DFT results

orthorhombic Ba-Zn-In-Ga compound BaZnInGa2 (Imm2, no. 44); PBEsol; atomic volume: 23.0 Å³ per atom
tetragonal Na2TlTaSe4 (sodium thallium tantalum selenide) (I-42m, no. 121); rev-vdW-DF2; hole effective mass (harmonic mean over directions): 0.687 m0
HfZrTiSe6 (P312), at 0.5 GPa; rVV10; DOS within ~0.2 eV of EF: 0.161 states/eV per atom
rhombohedral At1 Ba2 K1 O6 (R-3, no. 148); HISS; min. optical phonon freq. at Γ (imag. as negative): 44.42 cm⁻¹
rhombohedral B1 In4 P1 Sb4 (R3m, no. 160); PBEsol; min. optical phonon freq. at Γ (imag. as negative): 24.78 cm⁻¹
tetragonal Ca1 Cd2 Ge1 Si1 (I4mm, no. 107); HSE06; calculated Eg: 0.00 eV
GePbSi2C3Sn (Cm); PBEsol (remark: without LO-TO splitting); highest optical phonon frequency at Γ: 732 cm⁻¹
monoclinic Al2 Cu2 S3 Se1 (C2, no. 5); r2SCAN; atomic volume: 19.1 Å³ per atom